DFT results

AuPS2 (space group Pm) by r²SCAN+D3(BJ) (remark: without LO-TO splitting) → top optical phonon 594 cm-1
SrMg2Sn2 (space group I4/mmm), +2.4% uniaxial strain along [110], other dimensions held by GGA-PBEsol (remark: without LO-TO splitting) → top optical phonon 240 cm-1
zirconium tantalum vanadium nitride Zr2TaVN4 (space group P3m1) by MACE-MPA-0 (machine-learned potential) (remark: without LO-TO splitting) → top optical phonon 626 cm-1
SSeTlY (space group P-6m2) by GGA-PBEsol (remark: without LO-TO splitting) → top optical phonon 280 cm-1